First-principles data

| Crystal | System | Theory | Bond length from Cu to the ligand's thiol S [Å] | Shortest Cu–O(aqua) bond length [Å] | Longest Cu–OH2 bond length [Å] |
|---|---|---|---|---|---|
| aqueous species Cu(CH3S)(H2O)4⁺ | square pyramidal, doublet, ligand bound by 1 thiol S; ligand, in any protonation state: methanethiolate | B3LYP-D4/C-PCM with no outer waters | 2.282 | 2.069 | 2.280 |
| neutral complex [Cu(CH3S)(H2O)2] in water | distorted T-shaped, singlet, ligand bound by 1 thiol S; ligand, in any protonation state: methanethiolate | B3LYP-D4/C-PCM with no outer waters | 2.174 | 2.018 | 2.376 |